InGaZnO4 with an amorphous structure, O atom (bonded to 1 In and 2 Zn; 2.98 Å from the defect) at interstitial H (charge -1; as a hydroxyl; nearest metals Zn at 2.5 Å, Zn at 2.5 Å, Ga at 2.7 Å, In at 2.9 Å and Ga at 3.0 Å) by DFT (r2SCAN) (remark: not checked against measurements; a learned potential made the glass; it may ionize in a larger cell; metals trap two of the electrons, and in HSE06 such forms are almost never as stable as charge +1; without the cell's charged background, about 0.2 eV higher per unit of positive charge; with the core hole its sign may differ) → initial-state O 1s core-level binding energy shift relative to the O average in the defect-free film -0.92 eV, O 1s BE shift (initial state only, same atom, defective minus pristine) -0.26 eV